DFT results

Calculations on a sheet of HfSe2 with GGA-PBEsol yield a valence band maximum below the vacuum level of 5.62 eV.

With r²SCAN, we obtain for neutral Li in an interstitial position (Li_i) in ordered Si0.5Ge0.5 [P1, triclinic] (32-atom supercell, Ge-rich conditions) (remark: doubtful: it includes the strain energy of another functional's geometry) a formation energy E_f of 0.44 eV.

With HSE06@PBE, we obtain for 3C-SiC(110) surface [F-43m, cubic] (H-capped slab of thickness 13.9 Å) a calculated minimum direct energy gap of 2.676 eV. When bulk SiC (cubic, F-43m) is measured, the smallest direct gap is 6.0 eV (300 K).

With r²SCAN, we obtain for NbZrCN(110) surface [P4/mmm, tetragonal] (9.0 Å thin film) a work function φ of 2.91 eV.

With GGA-PBEsol, we obtain for LuSi2NbO8 [I-4m2, tetragonal] a unit-cell edge length a of 6.592 angstrom, a c of 5.926 angstrom, a D_calc of 5.829 g/cc, an average nearest-neighbour interatomic distance of 1.714 angstrom and a mean interatomic distance between niobium and its 8 nearest neighbouring atoms of 2.121 angstrom.

With PET-OMat-S (machine-learned potential), we obtain for HfZrNiP(010) surface [P21/m, monoclinic] (7.2 Å thin film) a γ_surf of 2.01 J m-2.

Calculations on a Mo atom occupying a W lattice site (Mo_W) in D019 WCo3 (site fraction 1/6) with GGA-PBE yield a substitutional energy of 0.10 eV.

Calculations on the (010) surface of TiPtCuAl3 [Amm2] (3.7 Å film) with r²SCAN (remark: doubtful: it includes the strain energy of another functional's geometry) yield a γ_surf of 1.77 J m-2.

With RPBE+D3, we obtain for an As atom occupying a Se lattice site (As_Se) (site 2 of 4) in ordered GaTe0.5Se0.5 [P3m1, trigonal] (25% As doping) (remark: doubtful) a M_tot per cell of 0.066 μB and a largest single-site spin moment (m_max) of 0.022 μB.

Calculations on a neutral Sb-on-In antisite (next to 1 As, 1 P and 2 Sb) in In4PAs2Sb [Pm] (32-atom cell) with PBE0 yield a M_tot per cell of 0.000 μB and a largest single-site spin moment (m_max) of 0.000 μB.

Calculations on hexagonal Li3P(10-10) surface (14.6 Å thin film) with HSE yield an EA of 3.32 eV.

Calculations on ordered Cs0.5Rb0.5Cl(10-10) surface [P-3m1, trigonal] (12.0 Å thin film) with GGA-PBEsol yield an average nearest-neighbour interatomic distance of 3.230 angstrom, a height difference between the highest and lowest nuclei in the film of 10.00 angstrom and a shortest interatomic distance d_min of 3.146 angstrom.

Calculations on Fe3CoPdNi(010) surface [Cm, monoclinic] (3.6 Å thin film) with SevenNet-l3i5 (machine-learned potential) yield a γ_surf of 1.66 J m-2.

Calculations on an Ir atom occupying a Pt lattice site (Ir_Pt) in CoPtNi [P3m1, trigonal] (site fraction 1/9) with GGA-PBE yield a density of states within about 0.4 eV of the Fermi energy of 1.202 states/eV per atom, a spin polarization near the Fermi level of -64.13 %, a M_tot per cell of 24.96 μB and a largest single-site spin moment (m_max) of 1.902 μB.

With GGA-PBEsol, we obtain for an In atom occupying a Hf lattice site (In_Hf) in ordered Hf0.5Ti0.5O2 [I-4m2, tetragonal] (site fraction 1/5) (remark: doubtful) a substitutional energy of 8.26 eV.

Calculations on the (001) surface of WMo2 [Fmmm] (13.3 Å film) with GGA-PBEsol yield a density of states within about 0.2 eV of the Fermi energy of 0.753 states/eV per atom.

With GGA-PBEsol, we obtain for MnP-type PtSi a density of states within about 0.4 eV of the Fermi energy of 0.244 states/eV per atom.

With PBE+D3(BJ), we obtain for a sheet of PtSTe [P3m1, trigonal] (2L) (remark: doubtful) a density of states within about 0.2 eV of the Fermi energy of 0.189 states/eV per atom.

Calculations on a sheet of 3R-MoSSe [R3m, rhombohedral] (2L) with LDA (remark: doubtful) yield an EA of 5.16 eV.

Calculations on NiGa2Se4(101) surface [I-42m, tetragonal] (9.8 Å thin film) with GGA-PBE yield a γ_surf of 0.38 J m-2.

With PET-OMat-S+D3(BJ) (machine-learned potential), we obtain for KH(001) surface [Fm-3m, cubic] (22.4 Å thin film) a γ_surf of 0.22 J m-2.

Calculations on Ta6S6AsSe5 [Cm] (far pair) with LDA yield a density of states within about 0.4 eV of the Fermi energy of 0.675 states/eV per atom.

Calculations on Li3Mg2 [C2/m] with PET-OMat-S (machine-learned potential) yield a volume per atom of 20.7 Å³ per atom.

Calculations on a (110) film of CuSn4 (approx. thickness 8 Å, Au instead of the outermost Sn) with GGA-PBE (remark: doubtful) yield a density of states within about 0.2 eV of the Fermi energy of 0.433 states/eV per atom.